Computed values

The (101) facet of BaRh<sub>2</sub>B<sub>2</sub> (I4/mmm, #139) (film thickness 11.0 Å) was studied in rMS-RPBEl, where its density of states N(E) averaged over approximately E<sub>F</sub> ± 0.2 eV equals 0.453 states/eV per atom.